compound & space group & system & functional & remark & result \\
\hline
interstitial H in amorphous Sn-Zn oxide (Sn:Zn = 1:1) & - & charge -1, with H bonded to Zn at 1.60 Å, Zn at 2.00 Å, and 2.42 Å from the nearest O & r²SCAN & a learned potential made the glass; this method's wavenumbers just missed their lab check & highest-frequency H vibrational mode (harmonic) 1652 cm-1; Bader charge on H -0.43 e \\
regular Si-N bond near the nitridated SiO2/4H-SiC interface on either polar face of 4H-SiC & - & 0.3 Å into the amorphous SiO2 from interface 1, the Si face, (0001), of 4H-SiC against nitrided SiO2, total charge 0, reaction: Si-N + NH3 → Si-NH2 + H-N & r2SCAN+rVV10 & one path at one site in one model; more than one step, with one saddle converged; not checked against measurements & energy at the top of the minimum-energy path relative to the unreacted neutral site and isolated NH3 2.85 eV \\
the third transition state in the aqueous oxidation of the Ge-Si bond of Ge(OH)2F-SiH3 (a cluster model of SiGe) by peracetic acid & - & 3 further explicit waters, etchant at 1 mol/L, multistep oxidation; at this point: Ge-O forms, Ge-Si breaks, O-O breaks and H transfer & B3LYP-D4/C-PCM & - & distance between the central Ge and the leaving Si 2.555 Å; imaginary frequency magnitude 158 cm-1; Ge···O distance for the bond being formed 2.663 Å; attack angle relative to the bond to the leaving group 42 deg \\
α-Ga2O3:Ta (R-3c) with Ta_Ga on 3.12% of Ga sites, 1.3×10²¹ cm⁻³ & - & periodic array of neutral dopants, undoped r2SCAN lattice, site symmetry 1, no SOC & r²SCAN & not checked against measurements; another form is close in energy, and other methods may prefer it & net magnetic moment per dopant 1.01 Bohr magnetons; Ta magnetic moment 0.73 Bohr magnetons; spin magnetic moment on the atoms coordinating Ta 0.03 Bohr magnetons \\
4H-SiC & - & Cl atom occupying a C lattice site paired with a B atom occupying a C lattice site, 4H polytype, charge -1, spin 1/2, on the hexagonal site of C and the quasi-cubic site of C, about C1 symmetry, nucleus: Si with 4 C at 1.88 to 1.90 Å and 1 Si at 2.65 Å, 2.65 Å from the atom with the most spin & PBEsol on HSE06 geometries & - & spin density integrated over the atom's Voronoi cell 0.053 electrons \\
B1 PbS & - & Gd atom occupying a Pb lattice site & DD-RSH-CAM & a further charge may be stable; this method missed its lab check & most positive thermodynamically stable charge state 1 e; lowest stable charge state 0.00 e \\
third transition state in the aqueous cleavage of the Si-Si bond of SiH2F-SiH3 (a cluster model of silicon) by F⁻ with NH4⁺ & - & 3 further explicit waters, etchant at 1 mol/L, its parts already together, associative path; at this point: 2 H transfers & B3LYP-D4/C-PCM & - & internuclear distance of the scissile Si–Si bond to the leaving group 4.261 Å; imaginary frequency magnitude 1208 cm-1 \\
bare Ge(100), with buckled dimers (p(2×2)) & - & N atom (bonded to 2 C and Hf; one of 2 alike) of intact adsorbed Hf(NMe2)4, coverage 0.78 per nm² & r2SCAN ΔSCF on r2SCAN+rVV10 geometries & not checked against measurements & N 1s BE shift from N attached to 2 C and one Hf in TDMAHf vapor 0.12 eV; initial-state N 1s binding energy shift (vs. N bound to 2 C and Hf in gaseous TDMAH) 1.68 eV; screening component of ΔE_B(N 1s) vs. N bound to 2 C and Hf in TDMAH vapor -1.56 eV \\
O2* → 2 O* on Cl-precovered Ru(0001) (5.9 Cl/nm²) & - & 1.02 nm² of surface per periodic cell & rev-vdW-DF2 & not checked against measurements & reaction energy E_rxn, non-interacting separate adsorbates -3.33 eV \\
Si(100)-(2×1), with one H on each dimer atom & - & band of the skeletal bend at CH bonded to two C and Si (mixed with the Si-C stretch of CH bonded to two C and Si; bend of CH bonded to two C; the lower in wavenumber of 2 such; one mode per cell) at the reacting site after the step Si-H* + CoCp2 → Si-C5H5* + CoH(C5H5), 1.2 nm² cell & rev-vdW-DF2 & not checked against measurements; the product may have lower forms & infrared intensity per cell for polarization perpendicular to the surface 22 km/mol \\
bixbyite In2O3 & No. 206 & Mo atom occupying an In lattice site, charge +2, spin 1/2, on the In site with 6 O at a mean 2.19 Å, about C2 symmetry, nucleus: In with 6 O at 2.10 to 2.44 Å, 3.44 Å from the atom with the most spin, mean of 2 alike & r2SCAN on HSE06 geometries & - & indium-115 quadrupole coupling constant eQV_zz/h -88.0 MHz; spin density integrated over the atom's Voronoi cell 0.002 electrons \\
clean NiAl(110) surface & - & ordered monolayer of the alkyne C20H38 (R-C≡CH → RCC* + ½ H2, R = octadecyl), 3.46 molecules/nm², 2 per cell & optB88-vdW on rev-vdW-DF2 geometries & not checked against measurements & grafting energy per molecule from the vapour onto the ungrafted surface (favourable when negative) -3.07 eV \\